Computed values

compound & space group & functional & result \\
\hline
LiTl2GaF6 & Fm-3m & r2SCAN & mean Bader basin volume V_Bader of Li 3.6 Å^3; mean Bader basin volume V_Bader of Tl 24.1 Å^3; mean Bader basin volume V_Bader of Ga 6.5 Å^3; mean Bader basin volume V_Bader of F 13.3 Å^3 \\
BaSr8Ca2 & C2/m & r2SCAN & mean Bader basin volume V_Bader of Ba 54.9 Å^3; mean Bader basin volume V_Bader of Sr 50.3 Å^3; mean Bader basin volume V_Bader of Ca 81.5 Å^3 \\
Ti6AlBi & Amm2 & r2SCAN & mean Bader basin volume V_Bader of Ti 14.9 Å^3; mean Bader basin volume V_Bader of Al 23.2 Å^3; mean Bader basin volume V_Bader of Bi 29.5 Å^3 \\
Li2CaTa2O7 & Pnma & r2SCAN & mean Bader basin volume V_Bader of Li 3.1 Å^3; mean Bader basin volume V_Bader of Ca 11.3 Å^3; mean Bader basin volume V_Bader of Ta 9.0 Å^3; mean Bader basin volume V_Bader of O 14.4 Å^3 \\
Ga3Au2Y & No. 12 & r2SCAN & mean Bader basin volume V_Bader of Y 15.6 Å^3; mean Bader basin volume V_Bader of Au 25.0 Å^3; mean Bader basin volume V_Bader of Ga 16.4 Å^3 \\
TiTa6W2 & C2/m & r2SCAN & mean Bader basin volume V_Bader of Ti 10.9 Å^3; mean Bader basin volume V_Bader of Ta 17.4 Å^3; mean Bader basin volume V_Bader of W 20.8 Å^3 \\
spinel Ga2ZnO4 & - & r2SCAN & mean Bader basin volume V_Bader of Zn 10.7 Å^3; mean Bader basin volume V_Bader of Ga 6.9 Å^3; mean Bader basin volume V_Bader of O 11.9 Å^3 \\
CuZn2Cl6 & C2/c & r²SCAN+U+rVV10 & mean Bader basin volume V_Bader of Cu 12.3 Å^3; mean Bader basin volume V_Bader of Zn 12.3 Å^3; mean Bader basin volume V_Bader of Cl 29.0 Å^3 \\
C10H16N2O4 & P21/c & r²SCAN+rVV10 & mean Bader basin volume V_Bader of C 8.5 Å^3; mean Bader basin volume V_Bader of H 5.7 Å^3; mean Bader basin volume V_Bader of O 17.5 Å^3; mean Bader basin volume V_Bader of N 14.5 Å^3 \\
Sn3Pd2La & No. 57 & r2SCAN & mean Bader basin volume V_Bader of La 23.3 Å^3; mean Bader basin volume V_Bader of Pd 21.7 Å^3; mean Bader basin volume V_Bader of Sn 23.6 Å^3 \\
Rh3CaSi2 & No. 74 & r2SCAN & mean Bader basin volume V_Bader of Ca 13.2 Å^3; mean Bader basin volume V_Bader of Rh 19.5 Å^3; mean Bader basin volume V_Bader of Si 11.8 Å^3 \\
PdNi15Ge4 & No. 123 & r2SCAN & mean Bader basin volume V_Bader of Ni 10.6 Å^3; mean Bader basin volume V_Bader of Pd 14.4 Å^3; mean Bader basin volume V_Bader of Ge 12.4 Å^3 \\